Calculated properties

Q: What does r2SCAN+rVV10 give for a neutral Sc vacancy in Ca3Sc2HfAs6 (C2/m) (36-atom cell, from the pure elements) (remark: doubtful: it includes the strain energy of another functional's geometry)?
A: The formation energy is 5.12 eV.

Q: What does vdW-DF-cx give for Hf substituting for Ti in TiWAl6 (C2/m) (1 in 6)?
A: The average DOS within approximately ±0.4 eV of the Fermi level is 0.311 states/eV per atom.

Q: What does PBEsol give for a neutral W vacancy (site 3 of 3) in TaW5 (C2/m) (36-atom cell, Ta-rich)?
A: The formation energy is 4.08 eV.

Task: estimate the r2SCAN result for PtPdNi2Si3Ge (Pm).
Answer: formation energy from the elements -0.49 eV/atom

Q: What does HSE06 give for Ag3 Au2 Zn6(100) surface (C2/m) (6.2 Å film) (remark: doubtful)?
A: The average DOS within approximately ±0.2 eV of the Fermi level is 0.298 states/eV per atom.

Q: What does mBEEF give for Ag1 Cu3(001) surface (Imma) (22.1 Å film)?
A: The electron work function is 4.34 eV.

Q: What does r2SCAN give for HfPdAgIn (F-43m)?
A: The formation energy from the elements is -0.41 eV/atom.

Task: estimate the OFR2 result for ordered YTe0.5Se0.5 (P4mm).
Answer: average DOS within approximately ±0.2 eV of the Fermi level 0.467 states/eV per atom and Fermi velocity averaged over the Fermi surface 5.571 10⁵ m/s

Task: estimate the PBEsol+DMFT result for the Pt_Ir defect in Co1 Ir1 Zn1 Zr1 (F-43m) (1 in 8).
Answer: largest long-lived d-shell local moment in the paramagnetic state 0.292 μB and highest instantaneous on-site magnetic moment of the d electrons 1.458 μB

Task: estimate the r2SCAN result for a (101)-oriented film of Ag2 Cu3 (about 8 Å thick, with In for the outermost Ag) (remark: doubtful).
Answer: average DOS within approximately ±0.2 eV of the Fermi level 0.275 states/eV per atom

Task: estimate the r2SCAN+D3(BJ)-ATM+SOC result for Ge2 P1 Sc6 Te3(010) surface (C2/m) (11.8 Å film).
Answer: average DOS within approximately ±0.2 eV of the Fermi level 0.383 states/eV per atom

Task: estimate the vdW-DF3-opt1 result for Ca1 Cu2 Ge1 (P63/mmc).
Answer: average DOS within approximately ±0.4 eV of the Fermi level 0.370 states/eV per atom

Q: What does PBEsol+DMFT give for Fe4 Pd3 Pt2(100) surface (C2/m) (4.0 Å film)?
A: The largest long-lived d-shell local moment in the paramagnetic state is 3.024 μB and the highest instantaneous on-site magnetic moment of the d electrons is 3.105 μB.

Task: estimate the HSE06 result for the (101) surface of Sr3Ti2O6 (I4/mmm) (3.8 Å film).
Answer: average DOS within approximately ±0.2 eV of the Fermi level 0.744 states/eV per atom

Task: estimate the r2SCAN result for the (001) surface of YZn2Sn2 (Cmcm) (8.6 Å film).
Answer: average DOS within approximately ±0.2 eV of the Fermi level 0.552 states/eV per atom

Task: estimate the HSE06 result for a (100)-oriented film of Co2 Hf2 Ir1 (about 10 Å thick (on the ordered crystal's own axes)) (remark: doubtful).
Answer: electron work function 3.32 eV

Q: What does PBEsol give for Au2 Pd1 Sn4 (C2/m)?
A: The average DOS within approximately ±0.2 eV of the Fermi level is 0.338 states/eV per atom.

Task: estimate the PBEsol+DMFT result for a neutral Al interstitial in Ir2CoAl4 (R-3m) (28-atom cell).
Answer: largest long-lived d-shell local moment in the paramagnetic state 0.183 μB and highest instantaneous on-site magnetic moment of the d electrons 1.363 μB

Q: What does r2SCAN give for the La_Ba defect in Ba2 O6 Ru1 Ti1 (Cmmm) (1 in 6)?
A: The substitutional energy is -2.06 eV.

Task: estimate the PBEsol result for the neutral Va_Rb defect in C2 O6 Rb1 Tl1 (R-3) (40-atom cell).
Answer: net spin magnetic moment per cell 1 μB and largest local magnetic moment (spin contribution) 0.035 μB

Task: estimate the r2SCAN result for Au1 Pt1(100) surface (Cmmm) (9.7 Å film).
Answer: electron work function 4.96 eV

Q: What does PBEsol give for Ba2 O4 Sc1(100) surface (I4/mmm) (6.2 Å film)?
A: The electron work function is 4.36 eV.

Q: What does LDA+U give for the (010) surface of BaMnF4 (Cmc21) (22.6 Å film) (remark: not the ground state)?
A: The total magnetic moment per atom is 0.83 Bohr magnetons per atom.

Q: What does MS1 give for the (010) surface of Ag3AuS2 (Ibam) (19.0 Å film)?
A: The electron affinity is 3.46 eV.